First-principles data

r2SCAN gives orthorhombic magnesium hydroxide fluoride (Pnma, no. 62) a gap slope with pressure of 69.8 meV/GPa, a computed gap slope with log volume of -5.09 eV, a computed least direct gap slope with log volume of -5.09 eV and a hydrostatic bulk modulus of 72.9 GPa.
r2SCAN gives monoclinic Mg-Pd-Al compound Mg2Pd8Al (C2/m, no. 12) an electrons per atom (filled shells, Pd 4d) of 9.5, a band centre from the Fermi level (filled shells, Pd 4d) of -2.69 eV, an electrons per atom (filled shells, Al 3p) of 2.0 and a band centre from the Fermi level (filled shells, Al 3p) of -3.82 eV.
r2SCAN gives tetragonal rhodium phosphide Rh3P2 (P-4m2, no. 115) (remark: metallic, and in good metals electrons carry most of the heat) a bulk over shear modulus of 3.38, a longitudinal sound speed of 5.91 km/s, a transverse sound speed of 2.72 km/s, a mean sound speed of 3.07 km/s, a Debye temperature of 380 K and a minimum lattice thermal conductivity of 1.1 W/(m K).
r2SCAN predicts that tetragonal Ti2Fe2CoRhAl2 (P-4m2, no. 115) has a quadrupole coupling size (Al) of 0.777 MHz and a highest NQR line (Al) of 0.207 MHz.